Calculated properties

| Compound | Space group | Theory | Elastic-constant Debye temperature TD [K] | experiment |
|---|---|---|---|---|
| InGaN2 | P3m1 | LDA | 470.0 | - |
| marcasite-type OsAs2 | - | PBEsol | 434.6 | - |
| LiGaC | P6_3/mmc, hexagonal | MS2 | 471.1 | - |
| In2GaSb3 | Imm2, orthorhombic | optB88-vdW | 198.9 | - |
| YAlN2 | C2/m, monoclinic | PBEsol | 515.7 | - |
| ordered In2.5Al0.5N2As | Cm, monoclinic | PET-OMAD-S (machine-learned potential) | 323.7 | - |
| ordered Hf0.5Zr0.5O2 | Cmmm, orthorhombic | PBEsol | 528.6 | - |
| GaAs | P6_3/mmc, hexagonal | GFN1-xTB (tight binding) | 201.7 | GaAs (zincblende, F-43m): Debye temperature = 344 K (300 K) |
| ordered Ge0.75Sn0.25 | P-4m2, tetragonal | PBE | 281.4 | - |
| ordered In0.5Al0.5Sb | P3m1, trigonal | PBE+D3(BJ) | 228.1 | - |
| PtCdS2 | P4/mmm, tetragonal | PBE | 265.9 | - |
| ordered Si0.5Sn0.5 | Fm-3m, cubic | CHGNet 0.3.0 (machine-learned potential) | 259.5 | - |